compound  space group  case  method  remark  result
amorphous In-Zn mixed oxide with a molar In-to-Zn ratio of 1:5  -  Zn atom (bonded to 4 O; 3.48 Å from the defect) at an O vacancy (charge +2; the missing O was bonded to 1 In and 3 Zn; nearest metals Zn at 2.2 Å, In at 2.3 Å, Zn at 2.3 Å, Zn at 2.5 Å and Zn at 3.3 Å)  HSE06 on r²SCAN geometries  such values missed their lab check; a learned potential made the glass; the sign means little, as η is near 1  quadrupole coupling C_Q of ⁶⁷Zn 11.3 MHz
a-InGaZnO4 (low density, 5.24 g/cc)  -  In atom (with a share of the trapped electrons; neighbours O at 2.07, 2.18, 2.20, 2.37 and 2.37 Å; nearest metal In at 2.83 Å; 2.79 Å from the defect) at interstitial H (charge -1; as a hydroxyl; nearest metals Zn at 2.5 Å, Zn at 2.6 Å, In at 2.8 Å, Ga at 2.9 Å and Zn at 3.1 Å)  HSE06 ΔSCF on r²SCAN geometries  not checked against measurements; a learned potential made the glass; the structure isn't a minimum in HSE06; metals trap two of the electrons, and in HSE06 such forms are almost never as stable as charge +1; without the cell's charged background, about 0.2 eV higher per unit of positive charge  core-level In 3d binding-energy shift (relative to its element's mean in the defect-free film) -0.46 eV
aqueous conversion of [Zn(C6H6NO6)(H2O)2]⁻ (distorted octahedral, singlet, ligand bound by 1 amine N and 3 carboxyl O) to [Zn(C6H6NO6)(H2O)3]⁻ (octahedral, singlet, ligand bound by 1 amine N and 2 carboxyl O)  -  balanced by liquid water; ligand, in any protonation state: nitrilotriacetate  PBE0-D3(BJ)/SMD//B3LYP-D4 with no outer waters  not checked against measurements  standard Gibbs energy change at 25 °C 24.0 kJ/mol
hydroxylated (101) face of α-cristobalite SiO2 with 4.9 OH nm⁻² present as single silanols  -  band of the bend of OH bonded to Si (mixed with the Si-O stretch of OH bonded to Si; motion of the slab's own bonds; 5 modes per cell) at the reacting site after the step Hf-O-H* + ZrCl4 → Hf-O-ZrCl3* + HCl (earlier: HfCl4 binds at O-H and loses Cl as HCl, then H2O replaces the grafted group's Cl with OH, releasing HCl (three times)), 1.6 nm² supercell  r²SCAN+rVV10  such values missed their lab check in r2SCAN+rVV10; the product may have lower forms  harmonic wavenumber (intensity-weighted mean) 907 cm-1
hexagonal osmium  P63/mmc  N_i diffusion, highest saddle point on the [001] migration path, N adjacent to 3 Os  r2SCAN meta-GGA  -  vibrational energy ħω of N in the fixed host (lower of two modes across the path) 111 meV; vibrational energy ħω of N in the fixed host (higher of two modes across the path) 111 meV
an antiparallel bilayer of WGe2N4 in AbBcBbA BaAcAaB stacking  -  sites lettered from the bottom, anions in capitals  DFT-LDA  not checked against measurements  valence band maximum relative to the vacuum above -5.386 eV; conduction band minimum relative to the vacuum above -4.217 eV
diamond(100)-(2×1) with H on both atoms of every dimer, one each  -  etch step (*C)2(*CH)CH + O(g) → (*C)2(*CH)C• + OH(g) (O• taking H), surface unit cell of 1.01 nm²  r²SCAN+rVV10  this method missed its lab check on barriers; a spin crossing wasn't calculated; no saddle was found; semilocal DFT tends to lower or remove radicals' barriers  activation barrier (from the start of the path) 0.00 eV
missing arsenic atom near the interface of In0.5Ga0.5P coherently grown on GaAs(001)  -  depth 4.9 Å in GaAs from interface 1, 4 Ga nearest neighbours  r2SCAN meta-GGA  one site in one model; one charge is only metastable; the same calculation in HSE06 missed its lab check  transition level above valence band of GaAs (+3/+2) -0.17 eV; transition level above valence band of GaAs (+3/+1) -0.30 eV; transition level above valence band of GaAs (+2/+1) -0.43 eV
Ga dangling bond (backed by three N) with the Ga replaced by Ge, near the interface of Si3N4 on the polar faces of Al0.25Ga0.75N  -  cation-polar (0001) Al0.25Ga0.75N/Si3N4 interface #1, site 0.6 Å into Al0.25Ga0.75N  HISS  one site in one model; the same calculation in HSE06 missed its lab check  transition level above valence band of Al0.25Ga0.75N (+2/+1) 1.85 eV; transition level above valence band of Al0.25Ga0.75N (+1/0) 2.19 eV
2H-MoSe2 (space group P63/mmc) with Mn replacing 4.17% of the Mo atoms (6.7×10²⁰ cm⁻³)  -  no SOC, bulk layered, periodic neutral dopants at the undoped r2SCAN+rVV10 lattice constants, mm2 site  LAK on r²SCAN+rVV10 geometries  not checked against measurements; another form is close in energy, and other methods may prefer it  shift on doping of the lowest level into which the conduction band edge splits (majority spin) -0.371 eV; spectral weight of the lowest level into which the conduction band edge splits (majority spin) 12 %; shift on doping of the second-lowest level into which the conduction band edge splits (majority spin) 0.004 eV; spectral weight of the second-lowest level into which the conduction band edge splits (majority spin) 35 %; shift on doping of the third-lowest level into which the conduction band edge splits (majority spin) 0.063 eV; spectral weight of the third-lowest level into which the conduction band edge splits (majority spin) 14 %
N,H-codoped polar orthorhombic HfO2 (Pca2_1) with N on 1.56% and H on 1.56% of the anion sites  -  homogeneous switching, Pca2_1 → Pbcm → Pca2_1 with O crossing the cation planes, stress-free Hf32O62NH cell  DFT (PBEsol)  the same calculation in r2SCAN+rVV10 missed its lab check; real films switch at far lower fields  intrinsic coercive field from the path's steepest slope (forward) 20.4 MV/cm; intrinsic coercive field from the path's steepest slope (backward) 20.5 MV/cm
W-doped anatase TiO2 (2 W on Ti sites and 1 Ti vacancy per 16 formula units)  -  space group C2, fully optimized lattice, most stable atomic arrangement found, axes referred to ideal anatase with a ≤ b  r²SCAN+rVV10  this method missed its lab check  soft-mode frequency along a 223 cm-1; soft-mode frequency along b 223 cm-1; soft-mode frequency along c 330 cm-1; soft-mode share of the ionic permittivity along a 0.09; soft-mode share of the ionic permittivity along b 0.09; soft-mode share of the ionic permittivity along c 0.49
amorphous Al2O3 on amorphous SiO2  -  O atom (bonded to 3 Al at 1.76 to 1.82 Å; 2.6 Å from the defect's centre; 2.9 Å into the amorphous Al2O3 from the interface) at an O vacancy (charge 0; 5.2 Å into the amorphous Al2O3 from the interface) in a stack  HSE06 ΔSCF  atoms' shifts narrowly missed their lab check; one small model of the interface  core-level O 1s binding-energy shift (relative to the same atom without the defect) 0.06 eV
reaction TiCpCl* → Ti(Cp)* + Cl* on Si/Ti-terminated C54-TiSi2(131) (axes a < b < c)  -  -  rev-vdW-DF2  this method missed its lab check  activation barrier from the adsorbed reactant 1.14 eV
beta-gallium sesquioxide  -  defect pair of Li on the Ga site and a vacant O site, charge +1, spin 1/2, on the Ga site with 4 O at a mean 1.84 Å and the O site with 3 Ga at a mean 1.91 Å, about C1 symmetry, nucleus: Ga with 4 O at 1.83 to 1.86 Å, 3.32 Å from the atom with the most spin  r²SCAN on HSE06 geometries  -  quadrupole coupling eQVzz/h of ⁶⁹Ga 16.4 MHz; net spin on the atom (in its Voronoi cell) -0.002 electrons
gas-phase dissociation BMe2(NiPr2)⁺ → BMe2 + NiPr2⁺ (rearranged)  -  -  ωB97M-V//ωB97X-D3(BJ)  not checked against measurements  dissociation energy at 0 K 1.87 eV